Simulation summary

[r2SCAN+rVV10] β-Si3N4(0001) surface with 6.0 F atoms and 6.0 NH groups per nm², etch step (*N)2SiF2 + CHF3(g) → (*N)SiF3 + *N(CHF2) (CHF3 breaking the Si-N back bond; once the site has reacted with 1 HF; the site also has a dative bond to *NH2), supercell cross-section 1.50 nm²: bond length d_Si–F in the product for the bond formed in the reaction = 1.64 angstrom, bond length d_N–C in the product for the bond formed in the reaction = 1.45 angstrom
[r2SCAN+rVV10] α-cristobalite SiO2 (101) slab, NH2 coverage 4.9 nm⁻², etch step (*O)3Si(NH2) + HF(g) + H2O(g) → (*O)2SiF(NH2) + *OH + H2O(g) (HF breaking the Si-O back bond, with H2O as the proton's relay), supercell cross-section 1.63 nm² (remark: the surface is metastable, as it has a lower form): bond length d_Si–F in the product for the bond formed in the reaction = 1.58 angstrom, bond length d_O–H in the product for the bond formed in the reaction = 0.97 angstrom
[r2SCAN+rVV10] F-terminated Si0.5Ge0.5(100)-(2×1) surface with one F per dimer atom, etch step F(g) → F (on its neighbour Si), with none of the surface's bonds parted, though Ge-Si is stretched to 3.0 Å (the first reaction of F• near the Si-Si back bond of (*GeF)(*Si)2SiF), near the site: one Si atom starts bonded to Si at 2.35, Ge at 2.39, Ge at 2.40, Ge at 2.40 Å, 1.22 nm² cell (remark: its electronic state is in doubt; one random arrangement of the alloy): bond distance of the new Si–F bond in the final state = 1.64 angstrom